Calculated properties

We ran r2SCAN on the KLiPdCl$_6$(11$\bar{2}$0) surface in P312, #149 (6.3 Å thick layer) and found that its specific surface energy is 0.22 J m⁻².

When the (110) surface of Rh8Cu in I4/mmm (22.6 Å film) is calculated with SevenNet-l3i5 (machine-learned potential), the specific surface energy is 1.96 J m⁻².

When the Sc$_4$Rh$_3$Cu(110) surface in P4/mmm, #123 (4.5 Å thick layer) is calculated with r2SCAN, the specific surface energy is 1.50 J m⁻².

We ran PBEsol on the (11-20) surface of YScCSe in P63mc (5.4 Å film) and found that its specific surface energy is 1.57 J m⁻².

When the Zr$_2$AuAg(100) surface in I4/mmm, #139 (6.3 Å thick layer) is calculated with HISS (remark: doubtful: it includes the strain energy of another functional's geometry), the specific surface energy is 1.49 J m⁻².

We ran HSE06 on the (311) surface of BaB6 in Pm-3m (5.1 Å film) (remark: doubtful: it includes the strain energy of another functional's geometry) and found that its specific surface energy is 2.23 J m⁻².

We ran SevenNet-l3i5 (machine-learned potential) on the (100) surface of YVGe in P4/nmm (5.8 Å film) and found that its specific surface energy is 1.38 J m⁻².

We ran r2SCAN on the YScAsTe(11$\bar{2}$0) surface in R3m, #160 (8.0 Å thick layer) and found that its specific surface energy is 1.06 J m⁻².